crystal, case, functional, remark, interatomic distance between bonded Ni and H atoms [angstrom], min. Ni-Ni bond distance [angstrom], d_max(Ni–Ni) [angstrom], nickel–nitrogen bond distance to the adsorbate [angstrom]
Ni(111) (clean surface), "surface Ni atom (bonded to H and 9 Ni, and to N of the adsorbate; 0.2 Å above the adsorbate-free surface's top heavy atom) beside the adsorbed product of the step N2H4 → NHNH2* + H* (N2H4 dissociates at a bond to H), coverage 1.20 × 10¹⁴ cm⁻²", r2SCAN+rVV10, the product may have lower forms, 1.71, 2.44, 2.57, 1.95